According to DD-PBE0 on HSE06 geometries, titanium at the hafnium position adjacent to barium at the hafnium position (Ti<sub>Hf</sub>–Ba<sub>Hf</sub>) in m-HfO<sub>2</sub> (charge -1, spin 1/2, about C1 symmetry, nucleus: Ti with 6 O at 1.85 to 2.18 Å, part of the defect, 2.97 Å from the atom with the most spin) (remark: transition-metal guests' couplings missed their lab check; this charge is never the stable one) has a ⁴⁷Ti isotropic hyperfine coupling constant of 2.52 MHz and a ⁴⁷Ti anisotropic hyperfine coupling b (A∥ = a + 2b) of 0.28 MHz.

According to PBEsol on rescaled r2SCAN geometries, cleavage fracture on a (111) plane decorated with Mn_Cu substitutional defects in Cu (Fm-3m) (6.03 Mn per nm² or 1 per 3 primitive cells of the plane, neutral cell, cut between atomic planes 2.06 Å apart) (remark: not checked against measurements) has a change in rigid work of separation per Mn atom relative to the pure crystal of 0.11 eV, a rigid-block cohesive strength estimated at the separation of maximum traction in r2SCAN of 24.3 GPa and a relative change in peak traction compared with the pure crystal, estimated at the r2SCAN peak opening of 2.6 %.

According to r2SCAN+rVV10, the band of the O-H stretch of weakly hydrogen-bonded OH bonded to Si (the lower in wavenumber of 2 such; 2 modes per cell) at the reacting site before the step O-SiMe3* + Si2Cl6 → O-Si(SiCl3)Cl2* + SiMe3Cl (earlier: SiMe3(NMe2) binds at O-H and loses NMe2 as HNMe2; SiCl3 = trichlorosilyl) on SiO<sub>2</sub>(101) (α-cristobalite, 4.9 single silanols/nm²) (1.6 nm² cell) (remark: such values missed their lab check in r2SCAN+rVV10; rough for a hydrogen-bonded group) has a Morse-corrected vibrational frequency of 3494 cm^-1.

According to RPBE, bcc Mo symmetric tilt Σ9 (221)/[1-10] GB with Sb solute (one solute atom per 0.89 nm²) (remark: only its sign in r2SCAN was checked against measurements) has a change in ideal work of separation per segregant atom, Rice-Wang thermodynamic model, segregant remaining at its as-fractured site (negative if embrittling) of -1.48 eV.

According to r2SCAN, S solute at the (10-13)[1-210] symmetrical tilt grain boundary in hcp Ru (most stable site, one solute atom per 0.67 nm²) has a distance from the S solute to the nearest Ru atom of 2.35 Å, a Q<sub>Bader</sub>(S solute) of -0.59 e and a S solute Voronoi volume of 14.0 Å³.

According to rev-vdW-DF2, the band of the O-H stretch of weakly hydrogen-bonded OH bonded to Ga (one mode per cell) at the reacting site before the step O-H* + HfCl4 → O-HfCl3* + HCl on amorphous InGaZnO4 with 6.9 OH per nm² (1.2 nm² cell) (remark: one small patch, and a learned potential made the glass) has a mean length of the bonds involved in the stretch of 0.974 Å.

At the PBEsol level, a single In adatom on bare Si(100), with buckled dimers (p(2×2)) (remark: the same calculation in r2SCAN+rVV10 missed its lab check on barriers; the search for paths was incomplete; a saddle lies slightly off the traced path) shows a surface migration energy by the hopping mechanism, easiest direction of 0.267 eV and an adatom migration barrier for hopping in the second most favorable direction of 0.407 eV.

At the r2SCAN level, interstitial H near the amorphous SiO<sub>2</sub>/β-Ga<sub>2</sub>O<sub>3</sub>(-201) interface (0.1 Å into the β-Ga2O3 from interface 2, bonded to 1 O at charge +1, bonded to 1 Ga at charge -1, Fermi level at the VBM of β-Ga2O3, against H2 molecules) (remark: one site in one model; its depth differs with its charge; not checked against measurements) shows a ΔE<sub>f</sub>, charge state -1 of 3.02 eV.

At the HSE06 on r2SCAN geometries level, an O atom (bonded to 1 Ga and 3 Zn; 3.20 Å from the defect) at interstitial H (charge -1; as H on metal; nearest metals Zn at 1.6 Å, Zn at 1.7 Å, Ga at 2.7 Å, Zn at 3.0 Å and Ga at 3.5 Å) in amorphous Ga-Zn-O with Ga:Zn = 1:2 (remark: such values missed their lab check; a learned potential made the glass; usually not the lowest form at this charge; includes a lasting rearrangement of the glass) shows a ¹⁷O NMR quadrupolar coupling parameter C_Q of 2.79 MHz.

According to RPBE//rev-vdW-DF2, SiH<sub>3</sub>CH<sub>3</sub>* splitting into CH<sub>3</sub>* and SiH<sub>3</sub>* on the (112) facet of tetragonal MoSi<sub>2</sub>, Si-terminated, with 4.0 N(CH<sub>3</sub>)<sub>2</sub> per nm² preadsorbed (1.24 nm² cell) (remark: the barrier may be too low, as DFT didn't follow the whole path) has an E<sub>TS</sub> − E(gas-phase reactant) of 2.44 eV.

At the PBEsol level, the solute element Cu at the (111)-oriented free surface of Al (Fm-3m) (unreconstructed, with the B step (close-packed, with a triangular microfacet), on the vicinal (332) surface with terraces 13.1 Å wide, one Cu per 8.5 Å of step, with Cu in place of a top-layer Al atom at the step's foot) shows a height relative to the unrelaxed step edge of -2.39 Å, a lateral position relative to the bulk-terminated step edge (lower-terrace side positive) of 0.87 Å and a minimum Cu-Al distance of 2.74 Å.

At the HSE06 level, the fluorine interstitial adjacent to silicon on a lattice site (F<sub>i</sub>–Si<sub>Ge</sub>) in diamond-cubic Ge (in its lowest form at each charge) shows a relaxation volume ΔV<sub>rel</sub> of the -1 charge state, Fermi energy at the valence band edge of 4.1 Å³, a relaxation volume at charge -1, Fermi level at the bottom of the conduction band of -4.1 Å³, a dΔE_f/dε for (001) in-plane biaxial strain (positive in tension), q = -1, ε<sub>F</sub> = 0 at the VBM of -24 meV/%, a dE_f/dε for uniaxial stress ∥ [110] (ε > 0 in tension, q = -1, E<sub>F</sub> = E<sub>VBM</sub>, min. over orientations) of -22 meV/% and a max ∂E<sub>form</sub>/∂ε for [110] uniaxial stress, tension positive, maximum taken over orientations, charge state q = -1, ε<sub>F</sub> = VBM of -1 meV/%.

At the HSE06 ΔSCF on r2SCAN geometries level, an O atom (of a hydroxyl; neighbours In at 2.08 Å (which has 6 O), In at 2.13 Å (6 O), Zn at 2.15 Å (5 O); H at 1.005 Å; 1.01 Å from the defect) at interstitial H (charge +1; as a hydroxyl; nearest metals In at 2.5 Å, Ga at 2.5 Å, In at 2.6 Å, In at 2.7 Å and Zn at 2.8 Å) in amorphous phase of In-Ga-Zn-O with 3:1:2 cation stoichiometry (remark: a learned potential made the glass; without the cell's charged background, about 0.2 eV higher per unit of positive charge) shows a core-electron binding energy shift ΔCEBE of O 1s from the O mean in the defect-free film of 1.19 eV.

At the LC-ωPBE-D3(BJ)/SMD//B3LYP-D4 level, Ge-Si bond breaking by F⁻(aq) in SiGe modeled as a GeH<sub>2</sub>F-SiH<sub>3</sub> cluster (3 further explicit waters, etchant at 1 mol/L, an alternative to the lowest path found, associative path) (remark: this method missed its lab check; rough, as a constrained structure stands in for a saddle; ωB97M-V's barriers for Ge and SiGe are far above those from measured etch rates) shows a ΔG‡ at 25 °C (maximum rise in G from the reactants or any prior minimum) of 164.4 kJ mol⁻¹.

According to LAK on r2SCAN geometries, an O atom (bonded to 3 In and 1 Zn at 2.00 to 2.28 Å) in amorphous In-Zn-O with In:Zn = 2:1 (defect-free, quenched sample 6) (remark: such values missed their lab check; a learned potential made the glass) has a ¹⁷O NMR quadrupolar coupling parameter C_Q of 2.20 MHz.

At the DD-PBE0 on HSE06 geometries level, silicon at the zinc position adjacent to copper at the zinc position (Si<sub>Zn</sub>–Cu<sub>Zn</sub>) in wurtzite OZn (charge +2, spin 1/2, about C1 symmetry, nucleus: O with 1 Cu at 1.89 Å and 3 Zn at 1.95 to 2.03 Å, 1.89 Å from the atom with the most spin) shows a ¹⁷O hyperfine coupling (A<sub>xx</sub> + A<sub>yy</sub> + A<sub>zz</sub>)/3 of -13.4 MHz, a ¹⁷O anisotropic hfi parameter (A∥ − a)/2 of -11.3 MHz, a ¹⁷O quadrupole coupling constant of -0.92 MHz and a spin density integrated over the atom's Voronoi cell of 0.061 electrons.

At the optB88-vdW//rev-vdW-DF2 level, the reaction Si2H6* → 2 SiH3* on Si-terminated IrSi(011) (axes b < a < c) precovered with 2.5 CH2CHCH2 per nm² (1.57 nm² cell) (remark: not checked against measurements; it may split as it lands) shows a reaction energy for separately adsorbed reactants and products of -2.63 eV.

According to r2SCAN+rVV10, a one-layer AgLaP2S6 sheet adopting the CuInP2S6 structure (uniform polarization reversal at fixed lattice, starting with the dipole pointing down, s is the path length over all atoms) (remark: not checked against measurements) has a ΔE(s = 0.27 Å) of 13.1 meV per 10-atom cell, a ΔE(s = 0.54 Å) of 43.9 meV per 10-atom cell, a ΔE(s = 0.8 Å) of 81.0 meV per 10-atom cell, a ΔE(s = 1.05 Å) of 108.8 meV per 10-atom cell and a ΔE(s = 1.34 Å) of 120.4 meV per 10-atom cell.

According to r2SCAN, Ga on In's site next to a vacancy of In in bixbyite In2O3 (Ia-3) (on the In site with 6 O neighbours at a mean 2.19 Å and the In site with 6 O neighbours at a mean 2.19 Å, net spin 3 μB at charge +2 and 2 μB at charge +1) (remark: the same atoms are lower as another defect; the carrier changes its orbital on the way; the host also self-traps holes; such barriers missed their lab check, and real ones can be far lower) has a classical thermal barrier for hole capture from the 1D configuration-coordinate model, starting charge state +1 of 0.05 eV.

At the DD-PBE0 on HSE06 geometries level, Mg on Si's site next to interstitial O in 4H-SiC (P63mc) (4H polytype, charge -1, spin 1/2, on the quasi-cubic site of Si, about Cs symmetry, nucleus: Si with 4 C at 1.85 to 1.89 Å, 4.46 Å from the atom with the most spin, mean of 2 alike) (remark: the isotropic part lacks core polarization) shows an A<sub>iso</sub>(²⁹Si) of -11.6 MHz and a ²⁹Si anisotropic HFCC A<sub>aniso</sub> (A∥ = A<sub>iso</sub> + 2A_aniso) of -1.52 MHz.

According to r2SCAN + Kubo-Greenwood on PBEsol geometries, disorder due to antisite defects in AlSc (Pm-3m) (long-range order parameter 0.00, where 1 is ordered and 0 random, begun with parallel moments, atoms at rest, averaged over directions, two spin channels in parallel) (remark: not checked against measurements; spin mixing could raise it; the lattice partly rebuilt itself on relaxing; a cell changed shape, which a film might not allow; this functional tends to overestimate metals' moments; relaxed without spin) has a ρ<sub>0</sub> of 181 μΩ cm.

According to ωB97X-D3(BJ), the product complex of the gas-phase ligand exchange Rh(acac)(cod) + Al(CH3)2Cl → Rh(cod)Cl + Al(acac)(CH3)2 (singlet; acac: acetylacetonate, cod: 1,5-cyclooctadiene) has a S − ΣS(free reactants) at 298 K, 1 bar of -205.0 J/(mol K), a Rh–Al bond length (additional bond between the reactants) of 2.53 Å, a Mayer bond order (MBO) of the additional Rh–Al bond linking the reactants of 0.35, a Rh–C bond length (additional bond between the reactants) of 2.12 Å, a Mayer bond order (MBO) of the additional Rh–C bond linking the reactants of 0.74 and a sum of Hirshfeld charges on the atoms of the first reactant of 0.18 e.

According to r2SCAN, polar orthorhombic (Pca21) ZrO2 with Sc on 12.5% of the cation sites and Mo on 6.25% of the cation sites (stress-free, one quasi-random Zr26Sc4Mo2O64 cell, uniform polarization reversal with oxygen crossing the cation planes, through Pbcm) (remark: the same calculation in r2SCAN+rVV10 missed its lab check; real films switch at far lower fields) has an intrinsic coercive field from max. dE/dP along the path, forward switching of 15.6 MV/cm and a theoretical intrinsic coercivity from the steepest slope of the polarization-reversal path, backward of 15.7 MV/cm.

According to r2SCAN, an O atom (neighbours Ga at 2.04 Å (which has 5 O), In at 2.21 Å (6 O), In at 2.27 Å (6 O), In at 2.29 Å (6 O)) in amorphous In-Ga-Zn oxide (In:Ga:Zn = 2:1:2) (defect-free, quenched sample 7) (remark: not checked against measurements; a learned potential made the glass) has an initial-state O 1s core-level shift (CLS) from the mean O binding energy in the defect-free film of -0.32 eV.